Calculated properties

| crystal | symmetry | case | theory | remark | result |
|---|---|---|---|---|---|
| CsAgSiAs2 | No. 12 | neutral vacant silver site, 30 atoms per supercell | r2SCAN meta-GGA | doubtful: the moment doesn't fit the electron count, so bands are partly filled on this k-mesh | theoretical largest gap near EF 0.845 eV; theoretical energy gap between occupied and unoccupied states 0.000 eV |
| Mg2PtSn | No. 194 | - | DFT (PBEsol) | - | cell volume per atom 19.3 Å3/atom |
| clinopyroxene MgGeO3 | - | gold on the magnesium site (site 2 of 2), doped with 12.5% gold | DFT (PBEsol) | - | total magnetization of the cell 1 μB; maximum local spin moment 0.473 μB |
| (001)-oriented Na2ThAg2Se4 surface | No. 12 | 20.8 Å thick layer | vdW-DF2 | doubtful: it includes the strain energy of another functional's geometry | E_surf 0.27 J/m2 |
| ScTi2Ir9 | No. 123 | neutral vacant iridium site (site 1 of 4), 48-site supercell, all Δμ = 0 relative to the elemental phases | MACE-MPA-0 (machine-learned potential) | - | formation enthalpy 2.24 eV |
| CdHg3Zn4S8 | No. 156 | neutral vacant sulfur site (site 6 of 8), 48-site supercell, all Δμ = 0 relative to the elemental phases | r2SCAN meta-GGA | - | formation enthalpy 3.79 eV |
| BaAl2S2Se2 | Cccm | - | PET-OMAD-S+D3(BJ) (machine-learned potential) | - | GH 20.80 GPa; E_VRH 52.33 GPa; isotropic Poisson ratio (VRH) 0.258; speed of sound (longitudinal, polycrystalline) 4.061 km s⁻¹; transverse acoustic velocity vT in polycrystalline form 2.320 km s⁻¹; θD from the mean sound velocity 261.2 K |
| V2WMoS8 | No. 187 | neutral molybdenum-on-vanadium antisite, 36 atoms per supercell | r2SCAN+D3(BJ) | - | DOS within ~0.4 eV of EF 0.204 states/eV per atom; electron spin polarization in an energy window around EF -46.56 %; total magnetization of the cell 4.426 μB; maximum local spin moment 0.952 μB |
| HfTa4CN3 | No. 8 | - | vdW-DF-cx | - | DOS within ~0.4 eV of EF 0.375 states/eV per atom |
| TiPt3Te8 | P-3m1 | Rh substituting for Pt (site 1 of 2), 1 in 12 | r2SCAN+D3(BJ) | - | a-axis lattice constant 3.992 Å; length of lattice vector c 22.28 Å; average distance from the impurity site to the 6 nearest atoms 2.646 Å; change in cell volume per atom -0.289 % |
| MgMnTeO6 | No. 149 | neutral vacant oxygen site, 27 atoms per supercell | HSE06 hybrid DFT | not the ground state | theoretical largest gap near EF 1.655 eV; theoretical energy gap between occupied and unoccupied states 1.655 eV; total magnetization of the cell 9 μB; maximum local spin moment 3.027 μB |
| Sr2MoAlO6 | Fm-3m | neutral O interstitial, 40-atom cell, from the pure elements | DFT (PBEsol) | - | formation enthalpy 0.82 eV |